[DFT-HSE06] TaVMoRu (space group P4mm): compression modulus = 265 GPa
[MACE-MPA-0 (machine-learned potential)] AgCd2GaTe4 (space group Pmn21, #31): Hill-averaged shear modulus G_H = 13.11 GPa, VRH-averaged elastic modulus E = 34.88 GPa, polycrystalline Poisson's ratio ν (Hill average) = 0.331, polycrystalline longitudinal elastic wave velocity v_l = 3.065 km s⁻¹, polycrystalline shear wave velocity = 1.541 km s⁻¹, Θ_D (elastic) = 158.3 K